Calculated properties

With DFT (r2SCAN), we obtain for Cu6TlS4 (I4/mmm) an interband ε_2 at 0.5 eV of 6.9, an interband ε_2 at 0.75 eV of 8.1, an interband ε_2 at 1 eV of 4.4, an interband ε_2 at 1.25 eV of 7.2, an interband ε_2 at 1.5 eV of 0.62 and an interband ε_2 at 2 eV of 5.3. Calculations on TiS3 (Cmcm) with r²SCAN+rVV10 yield an average Bader charge of Ti of 1.79 e and an average Bader charge of S of -0.60 e. Calculations on La2NiPd3Sb4 (P-4m2) with DFT (r2SCAN) yield a Bader volume averaged over La sites of 23.4 Å³, a Bader volume averaged over Ni sites of 16.2 Å³, a Bader volume averaged over Pd sites of 21.0 Å³ and a Bader volume averaged over Sb sites of 24.5 Å³. With DFT (r2SCAN), we obtain for Os2KO6 (P-1) an average Bader charge of K of 0.89 e, an average Bader charge of Os of 2.41 e and an average Bader charge of O of -0.95 e.